According to DFT (PBEsol), S replacing N (SN) (next to 3 In and 3 Ti) in Ti2InN3 [P-3m1] (1 in every 12 substituted) has a density of states within about 0.4 eV of the Fermi energy of 0.288 states/eV per atom.

At the MS2 level, the (11-20) tantalum arsenide surface [P-6m2] (11.8 Å thick layer) shows a density of states within about 0.2 eV of the Fermi energy of 0.373 states/eV per atom.

At the DFT-LDA level, the (110) CsCl-type MgY surface (16.1 Å thick layer) shows a surface energy σ of 1.1 J/m^2.

According to DFT-LDA, the (0001) beta-silicon nitride surface [P6_3/m] (7.3 Å thick layer) (remark: doubtful: it includes the strain energy of another functional's geometry) has a surface energy σ of 3.1 J/m^2. When Si3N4 (phase not stated) is measured, the mean surface energy is 1.8 J/m² (powder, clean, not oxidised).

According to r2SCAN meta-GGA, Al replacing Ge (AlGe) (site 1 of 3) in germanium carbide [C2] (1 in every 15 substituted) has a density of states within about 0.4 eV of the Fermi energy of 0.226 states/eV per atom.

At the DFT (PBEsol) level, the (11-20) SnCdTe2 surface [R-3m] (8.7 Å thick layer) (remark: doubtful: the gap is so narrow that the bands may be crossed or inverted) shows a computed lowest direct bandgap of 0.501 eV.

At the r2SCAN meta-GGA level, the (100) Au3In surface [Pmmn] (4.7 Å thick layer) (remark: doubtful: it includes the strain energy of another functional's geometry) shows a surface energy σ of 0.6 J/m^2.

According to SevenNet-l3i5 (machine-learned potential), TaSiC2 [P3m1] (remark: without LO-TO splitting) has a highest optical phonon frequency at Γ of 734 1/cm.

According to PET-MAD-S 1.6 (machine-learned potential), Br replacing Se (BrSe) (site 1 of 4) in MoSeTe [Pm] (1 in every 8 substituted) (remark: doubtful: it includes the strain energy of another functional's geometry) has a ΔE_sub of -0.4 eV.

At the DFT (PBE) level, the (110) full-Heusler Co2MnSi surface (7.8 Å thick layer) shows a density of states within about 0.2 eV of the Fermi energy of 0.666 states/eV per atom, a spin polarisation in the vicinity of the Fermi level of 19.60 % and a maximum local spin moment of 3.315 μB.

At the HSE06@PBE level, a sheet of Bi2InSbTe3Se3 [Cm] (2-layer slab) shows a computed lowest direct bandgap of 0.953 eV.

According to HSE06@PBE, the (110) zinc-blende aluminum antimonide surface (17.4 Å thick layer) has a computed lowest direct bandgap of 1.781 eV. In experiments on bulk AlSb (zincblende, F-43m), the smallest direct gap is 2.3 eV (0 K, at zone centre).